Simulation summary

Crystal & Space group & Functional & Result & measured \\
\hline
CaIn2F8 & C2/m & DFT-HSE06 & computed minimum vertical gap between the valence and conduction bands 6.96 eV & - \\
cubic MoNa$_{2}$O$_{4}$ & - & DFT-HSE06 & computed minimum vertical gap between the valence and conduction bands 6.16 eV; computed energy gap including spin-orbit interaction 6.13 eV; ρ$_{calc}$ 3.61 g/cm3; E$_{compound}$ − E$_{competing}$ phases -107 meV atom⁻¹ & optical gap = 4.57 eV (absorption edge from [F(R)hv]^2 plot, UV-Vis diffuse reflectance), density = 3.6 g/cm³ (cubic, H1_1 type) \\